Simulation summary

Measurements on Cu (Fm-3m) find a work function of 4.65 eV (clean metal electrode). Within GGA-PBEsol, the (10-11) surface of hcp Cu (P63/mmc) (5.9 Å film) is found to have a work function of 4.75 eV.